crystal  space group  case  theory  remark  residual resistivity ρ_↑ of the spin channel parallel to the initial magnetic moments [μΩ-cm]  spin-down residual resistivity (spin antiparallel to the initial moments) [μΩ-cm]
Ru2Al3  I4/mmm  antisite disorder, long-range order parameter 0.75, where 1 is ordered and 0 random, begun with parallel moments, atoms at rest, averaged over directions  PBEsol + Kubo-Greenwood  not checked against measurements; the true value may be far higher, owing to localization; relaxed without spin  590  580